{"compound": "Au3 Cs1 Rb2 Sb2", "space_group": "#166", "method": "r²SCAN+rVV10", "enthalpy of formation [eV per atom]": -0.54}
{"compound": "Hf5RuRh4", "space_group": "P4/mmm", "method": "DFT-r2SCAN", "Fermi-level DOS including spin-orbit effects [per eV per atom]": 0.78, "atomization energy per atom with SOC [eV per atom]": 6.60}
{"compound": "Sn1 Y1", "space_group": "#63", "method": "DFT-r2SCAN", "enthalpy of formation [eV per atom]": -0.85}
{"compound": "LiH2I", "space_group": "Cmcm", "method": "DFT-HSE06", "calculated direct band gap [eV]": 6.30, "bandgap calculated with spin–orbit coupling (SOC) [eV]": 5.87, "calculated smallest same-k valence-to-conduction gap with SOC [eV]": 6.04}
{"compound": "YTaCo2Sb2", "space_group": "Pmn21", "method": "DFT-r2SCAN", "enthalpy of formation [eV per atom]": -0.54}
{"compound": "Au1 Nb1", "space_group": "#67", "method": "DFT-r2SCAN", "bulk resistivity times mean free path along the axis where the product is largest [×10⁻¹⁶ Ω m²]": 13.7}
{"compound": "Pt1 Rh1 Sn4 Sr2", "space_group": "#38", "method": "DFT-r2SCAN", "elastic stiffness constant C44 [GPa]": 23.1, "elastic stiffness constant C55 [GPa]": 23.6, "elastic stiffness constant C66 [GPa]": 57.5}
{"compound": "C11H9AgClN3S", "space_group": "#2", "method": "DFT-HSE06", "calculated direct band gap [eV]": 3.90, "bandgap calculated with spin–orbit coupling (SOC) [eV]": 3.86}
{"compound": "Al1 Cu1 La1 Si2", "space_group": "#119", "method": "DFT-r2SCAN", "bulk resistivity times mean free path along the axis where the product is largest [×10⁻¹⁶ Ω m²]": 22.7}
{"compound": "Ga9 Ru5 Sr2", "space_group": "#139", "method": "DFT-r2SCAN", "enthalpy of formation [eV per atom]": -0.39}
{"compound": "Nb1 Pd2 Ti3", "space_group": "#123", "method": "DFT-r2SCAN", "closest Ti–Pd contact distance [Å]": 2.71, "closest Ti–Nb contact distance [Å]": 2.76}
{"compound": "CaMgOS", "space_group": "Pca21", "method": "DFT-r2SCAN", "enthalpy of formation [eV per atom]": -2.59}